Computed values

[r2SCAN] NbGaO4 in C2/m: theoretical direct band gap = 4.31 eV
[r²SCANh] Al5Mg3ScC6 in Cm: theoretical direct band gap = 2.33 eV, crystal density = 3.09 g/cm³, energy above the convex hull of competing phases = 72 meV atom⁻¹
[HSE06] GaSbO4 in Cmmm: theoretical direct band gap = 2.99 eV
[r²SCAN+U] brownmillerite Co2La2O5: theoretical direct band gap = 2.49 eV